Simulation summary

ωB97M-V/SMD//B3LYP-D4 with 12 explicit outer waters and a learned potential's vibrations run on aqueous conversion of [Ru(C4H3O6)(OH)(H2O)2] (octahedral, triplet, ligand bound by 1 alcohol O and 2 carboxyl O, protonated at alcohol O) to [Ru(C4H4O6)(OH)2(H2O)2] (octahedral, singlet, ligand bound by 1 alcohol O and 1 carboxyl O, protonated at alcohol O and carboxyl O), balanced by liquid water; ligand, in any protonation state: L-tartrate (remark: not checked against measurements; unsure by about 10 kJ/mol) finished: standard-state Gibbs free energy change (25 °C) = 10.0 kJ/mol
RPBE//r2SCAN+rVV10 run on alpha-AlF3 (01-12), 5-fold coordinated site, reaction Al* + F* + Hdmae(g) → Al(dmae)* + HF(g) (dmae = 2-dimethylaminoethoxide) at a top Al atom (originally bonded to 5 F), 1.92 nm² cell (remark: not checked against measurements) finished: ligand uptake energy (negative = exothermic) = 0.53 eV
GGA-PBEsol run on single Sb adatom at a close-packed step of W(110) finished: energy at the lower step edge relative to the terrace = -0.390 eV
HISS run on interstitial O near the SiO2/4H-SiC interfaces on both polar faces (model 3), 0.7 Å into the amorphous SiO2 from interface 1, the Si face, (0001), of 4H-SiC against SiO2, bonded to 1 C + 1 Si at charge +2, bonded to 2 Si at charge -2, Fermi level at the VBM of 4H-SiC, against O2 molecules (remark: one site in one model; not checked against measurements) finished: defect formation energy E_f for q = +2 = -5.37 eV, defect formation energy E_f for q = +1 = -4.44 eV, defect formation energy E_f for q = 0 = -3.86 eV, defect formation energy E_f for q = -2 = 4.30 eV
ωB97M-V/SMD//B3LYP-D4 run on intermediate in the aqueous cleavage of the Si-O bond of Si(CH3)2-O in the ring Si(CH3)2O(SiH2O) (a cluster model of a low-k organosilicate) by acid hydrolysis with H3O⁺, 3 further explicit waters, etchant at 1 mol/L, associative path; at this point: adduct finished: Si–O(leaving group) Wiberg bond index = 0.63, intrinsic atomic orbital (IAO) charge on the Si center = 1.66 e, IAO-derived partial atomic charge on the O being displaced = -0.97 e
DD-r2SCAN run on monoclinic hafnia (space group #14), vacancy-H pair (V_Hf–H_i), net spin 0 μB at charge +1 and 1 μB at charge 0, in a metastable form at charge +1 (remark: may be a broken-symmetry spin state; from an extrapolated curve; such values missed their lab check) finished: lattice relaxation energy in charge state +1, starting from the relaxed structure of charge state 0 = 1.13 eV, Huang–Rhys factor in charge state +1, starting from the geometry of charge state 0 = 38
r²SCAN run on amorphous InGaO_x (In/Ga = 1/5), Ga atom (bonded to 4 O; 2.22 Å from the defect) at interstitial H (charge -1; as a hydroxyl; nearest metals Ga at 2.2 Å, In at 2.6 Å, Ga at 2.8 Å, Ga at 2.8 Å and Ga at 3.1 Å) (remark: not checked against measurements; a learned potential made the glass; metals trap two of the electrons, and in HSE06 such forms are almost never as stable as charge +1; includes a lasting rearrangement of the glass; without the cell's charged background, about 0.2 eV higher per unit of positive charge; with the core hole its sign may differ) finished: Ga 1s binding energy shift without final-state effects, relative to the Ga average in the defect-free film = -0.09 eV, change in the atom's initial-state Ga 1s binding energy on introducing the defect = 0.14 eV
transition-state theory on CCSD(T)//PBE0-D3(BJ) run on gas-phase reaction Ir(iPr-amd)(CO)2 + NH3 → Ir(NH2)(CO)2 + HiPr-amd, iPr-amd: N,N'-diisopropylacetamidinato (remark: not checked against measurements; the saddle lies below the separated products; the barrier from the reactants' complex may be much higher) finished: log10 of the reaction frequency per molecule (s⁻¹) in 100 Pa of co-reactant at 400 °C = -1.8
r²SCAN run on NbN (niobium mononitride) (space group #187), bound F–vacancy pair, with the vacancy on the N site,, F next to 6 Nb and 8 N finished: ħω_min of the three F normal modes (frozen host) = 43 meV, F vibrational energy ħω (middle of three modes, frozen host lattice) = 43 meV, vibrational quantum hν of F in a rigid host (stiffest of three modes) = 44 meV
r2SCAN+rVV10//rev-vdW-DF2 run on CF2C(O)CHC(CF3)O adsorbed on Al/Cu-terminated η2-CuAl(001) (axes b < c < a) (remark: the same calculation in rev-vdW-DF2 missed its lab check; some starts fell apart, so it may be short-lived) finished: formation energy with H2O(g), CH4(g), HF(g) and H2(g) as reference species = 7.46 eV
RPBE on r2SCAN geometries run on HfB2 (hafnium diboride) (space group #191), vacancy-mediated Ta diffusion, on Hf's site, paired with a vacancy of Hf (remark: not checked against measurements; may not be converged with the cell's size) finished: impurity–vacancy binding energy (positive if attractive) = 0.34 eV
HSE run on tetragonal STO (space group #140), Na-Na pair (Na_Sr–Na_Sr), charge -1, spin 1/2, about C1 symmetry, nucleus: Na with 8 O at 2.54 to 2.85 Å, part of the defect, 2.83 Å from the atom with the most spin (remark: this charge is never the stable one; some of the distortion may be the host's own; the isotropic part lacks core polarization) finished: principal ²³Na hyperfine coupling constant (smallest in magnitude) = -0.55 MHz, A(²³Na) principal component of intermediate magnitude = -2.97 MHz, ²³Na HFC principal value Ai (largest in magnitude) = -2.98 MHz
r²SCAN run on amorphous In-Ga-Zn oxide (In:Ga:Zn = 2:3:1), O atom (neighbours Ga at 1.80 Å (which has 3 O), Ga at 1.81 Å (4 O); 3.23 Å from the defect) at an O vacancy holding one H (charge 0; as H on metal; the missing O was bonded to 2 In, 1 Ga and 1 Zn; nearest metals In at 2.0 Å, Zn at 2.2 Å, Ga at 2.4 Å, In at 2.9 Å and Ga at 3.5 Å) (remark: not checked against measurements; a learned potential made the glass; it may ionize in a larger cell; this form is never the stable one in HSE06) finished: ¹⁷O isotropic hfcc = -29.6 MHz, smallest-magnitude principal component of the oxygen-17 hyperfine interaction = -19.4 MHz, intermediate-magnitude principal component of the oxygen-17 hyperfine interaction = -19.6 MHz, principal value of A(¹⁷O) with the largest magnitude = -49.8 MHz
GGA-PBEsol run on Cu (copper) (space group #225), solute element Ga at the (111)-oriented free surface, unreconstructed, with the B step (close-packed, with a triangular microfacet), on the vicinal (332) surface with terraces 11.7 Å wide, one Ga per 7.6 Å of step, with Ga attached to the step as an adatom (remark: converged only to about 0.04 eV) finished: ΔΦ relative to the clean surface = 0.02 eV
r2SCAN-D4//ωB97X-D3(BJ) run on gas-phase abstraction reaction of MoI4 with SiCl3 to give MoI3 and SiCl3I (remark: the same calculation in ωB97M-V missed its lab check on transition metals' reaction enthalpies) finished: reaction enthalpy ΔHr (298 K) = -54.3 kJ/mol
r2SCAN+rVV10 run on glassy Y2Si2O7, one Kr atom, at one cell's lowest site, centred 2.58 Å from the nearest atom of the undisturbed glass, closest contact Kr to O 2.79 Å, at rest (remark: a learned potential made the glass) finished: highest harmonic eigenfrequency of the guest with the glass immobilised = 140 cm-1, ω_harm of the guest (2nd highest mode, fixed host) = 110 cm-1, 3rd highest harmonic vibrational wavenumber of the guest in the rigid glass = 70 cm-1